DFT results

Within r2SCAN+rVV10, Mo(CO)6 adsorbed on a full inhibitor layer of aniline (bound by aniline + OH* → C6H6N* + H2O; 4.5 per nm²), less one molecule per cell, on amorphous Al₂O₃ with 7.2×10¹⁴ OH/cm² (surface cell area 1.11 nm²) (remark: one patch of a glass that a learned potential made; the slab has a lower form) is found to have a d(O_mol···H_inh), shortest of 2.48 Å, a height of the precursor Mo atom above the topmost heavy atom of the undisturbed layer of 2.5 Å and a total Bader charge of the adsorbed molecule of -0.03 e.
MoO2Cl2 adsorbed on a full inhibitor layer of butyltrihydroxysilane (bound by Si(nBu)(OH)3 + H* → SiC4H11O2* + H2O; 2.8 per nm²), less one molecule per cell, on amorphous SiO₂ with 4.1×10¹⁴ OH/cm² (surface cell area 1.45 nm²) was studied in r2SCAN+rVV10 (remark: one patch of a glass that a learned potential made; the slab has a lower form), where its d(O_mol···H_inh), shortest equals 1.91 Å, its d(Mo_ads–O_surf), shortest equals 2.50 Å, its d(Mo_mol···O_inh), shortest equals 2.19 Å, its height of the precursor Mo atom above the topmost heavy atom of the undisturbed layer equals -3.4 Å and its total Bader charge of the adsorbed molecule equals -0.13 e.
Within r2SCAN+rVV10, tricarbonyl(trimethylenemethane)ruthenium adsorbed on a full inhibitor layer of 1-hexyne (bound by BuCCH → C6H9* + ½ H2; 6.1 per nm²), less one molecule per cell, on pristine Cu(111) (surface cell area 1.48 nm²) is found to have a d(O_mol···H_inh), shortest of 2.42 Å, a height of the precursor Ru atom above the topmost heavy atom of the undisturbed layer of 1.9 Å and a total Bader charge of the adsorbed molecule of -0.01 e.
Within r2SCAN+rVV10, tricarbonyl(cycloheptatriene)molybdenum adsorbed on a full inhibitor layer of acetic acid (bound by AcOH + NH2* → C2H3O2* + NH3; 4.3 per nm²), less one molecule per cell, on a-Si₃N₄ surface bearing 4.3 NH₂ groups and 4.3 NH groups per nm² (surface cell area 1.16 nm²) (remark: one patch of a glass that a learned potential made; the slab has a lower form) is found to have a d(O_mol···H_inh), shortest of 2.38 Å, a height of the precursor Mo atom above the topmost heavy atom of the undisturbed layer of 1.3 Å and a total Bader charge of the adsorbed molecule of -0.01 e.
Within r2SCAN+rVV10, tricarbonyl(trimethylenemethane)ruthenium adsorbed on a full inhibitor layer of aniline (bound by aniline → C6H6N* + ½ H2; 2.6 per nm²) on pristine Mo(110) (surface cell area 1.54 nm²) is found to have a d(O_mol···H_inh), shortest of 2.39 Å, a height of the precursor Ru atom above the topmost heavy atom of the undisturbed layer of 4.0 Å and a total Bader charge of the adsorbed molecule of -0.03 e.
MoO2Cl2 adsorbed on a full inhibitor layer of butylphosphonic acid (bound by BuPO3H2 + OH* → PC4H10O3* + H2O; 3.3 per nm²) on amorphous HfO₂ with 6.7×10¹⁴ OH/cm² (surface cell area 1.19 nm²) was studied in r2SCAN+rVV10 (remark: one patch of a glass that a learned potential made; the reference layer relaxed to a lower form), where its d(O_mol···H_inh), shortest equals 2.00 Å, its d(Mo_mol···O_inh), shortest equals 2.16 Å, its height of the precursor Mo atom above the topmost heavy atom of the undisturbed layer equals -1.2 Å and its total Bader charge of the adsorbed molecule equals -0.13 e.
RuO4 adsorbed on a full inhibitor layer of bis(dimethylamino)dimethylsilane (bound by SiMe2(NMe2)2 → SiC6H17N2* + ½ H2; 1.9 per nm²) on pristine Ru(0001) (surface cell area 1.57 nm²) was studied in r2SCAN+rVV10 (remark: the adsorbed precursor is ionized, so this holds only at about one per cell), where its d(O_mol···H_inh), shortest equals 2.16 Å, its height of the precursor Ru atom above the topmost heavy atom of the undisturbed layer equals 0.1 Å and its total Bader charge of the adsorbed molecule equals -0.82 e.
MoO2Cl2 adsorbed on a full inhibitor layer of butylphosphonic acid (bound by BuPO3H2 + OH* → PC4H10O3* + H2O; 3.4 per nm²), less one molecule per cell, on amorphous TiO2 with 4.1 OH per nm² (1.46 nm² cell) was studied in r2SCAN+rVV10 (remark: one patch of a glass that a learned potential made; the reference layer relaxed to a lower form), where its d(O_mol···H_inh), shortest equals 1.68 Å, its d(Mo_mol···O_inh), shortest equals 2.08 Å, its height of the precursor Mo atom above the topmost heavy atom of the undisturbed layer equals 1.4 Å and its total Bader charge of the adsorbed molecule equals -0.13 e.
Within r2SCAN+rVV10, tricarbonyl(trimethylenemethane)ruthenium adsorbed on a full inhibitor layer of bis(dimethylamino)dimethylsilane (bound by SiMe2(NMe2)2 + H* → SiC4H12N* + C2H7N; 1.9 per nm²) on native-oxide model for ruthenium consisting of a disordered RuO₂ layer on Ru(0001) with 3.8 OH per square nanometre (surface cell area 1.57 nm²) (remark: one patch of a glass that a learned potential made) is found to have a d(O_mol···H_inh), shortest of 2.45 Å, a height of the precursor Ru atom above the topmost heavy atom of the undisturbed layer of 1.9 Å and a total Bader charge of the adsorbed molecule of 0.00 e.
Tricarbonyl(trimethylenemethane)ruthenium adsorbed on a full inhibitor layer of ethanol (bound by EtOH → C2H5O* + ½ H2; 6.7 per nm²) on pristine W(110) (surface cell area 1.48 nm²) was studied in r2SCAN+rVV10, where its d(O_mol···H_inh), shortest equals 2.70 Å, its height of the precursor Ru atom above the topmost heavy atom of the undisturbed layer equals 3.2 Å and its total Bader charge of the adsorbed molecule equals -0.02 e.
Tricarbonyl(trimethylenemethane)ruthenium adsorbed on a full inhibitor layer of aniline (bound by aniline + OH* → C6H6N* + H2O; 2.3 per nm²) on hydroxylated monoclinic ZrO₂(-111) facet bearing 4.5 bridging OH groups per square nanometer (surface cell area 1.33 nm²) was studied in r2SCAN+rVV10, where its d(O_mol···H_inh), shortest equals 2.17 Å, its d(O_ads–Zr_surf), shortest equals 2.57 Å, its height of the precursor Ru atom above the topmost heavy atom of the undisturbed layer equals 1.1 Å and its total Bader charge of the adsorbed molecule equals -0.02 e.
Tricarbonyl(trimethylenemethane)ruthenium adsorbed on a full inhibitor layer of hexafluoroacetylacetone (enol) (bound by Hhfac → C5HO2F6* + ½ H2; 2.8 per nm²) on bare TiN(100) (1.78 nm² cell) was studied in r2SCAN+rVV10 (remark: its electronic state is in doubt), where its d(O_mol···H_inh), shortest equals 2.42 Å, its height of the precursor Ru atom above the topmost heavy atom of the undisturbed layer equals 2.5 Å and its total Bader charge of the adsorbed molecule equals 0.02 e.
Tricarbonyl(trimethylenemethane)ruthenium adsorbed on a full inhibitor layer of butanethiol (bound by BuSH → C4H9S* + ½ H2; 6.1 per nm²) on pristine Co(0001) (surface cell area 1.47 nm²) was studied in r2SCAN+rVV10, where its d(O_mol···H_inh), shortest equals 2.60 Å, its height of the precursor Ru atom above the topmost heavy atom of the undisturbed layer equals 3.9 Å and its total Bader charge of the adsorbed molecule equals -0.01 e.
Within r2SCAN+rVV10, tricarbonyl(trimethylenemethane)ruthenium adsorbed on a full inhibitor layer of butylphosphonic acid (bound by BuPO3H2 → PC4H10O3* + H*; 3.8 per nm²), less one molecule per cell, on clean C54-TiSi₂(001) surface (surface cell area 1.57 nm²) (remark: the slab has a lower form) is found to have a d(O_mol···H_inh), shortest of 2.40 Å, a height of the precursor Ru atom above the topmost heavy atom of the undisturbed layer of -1.8 Å and a total Bader charge of the adsorbed molecule of -0.01 e.